Calculated properties

formula; symmetry; case; theory; strain-induced change in total energy [meV atom⁻¹]; mean in-plane normal stress in the tension-positive convention [GPa]
cubic LiLuNiPb; F-43m; biaxially strained by +1% in the (001) plane; MS2; 1.385; 1.596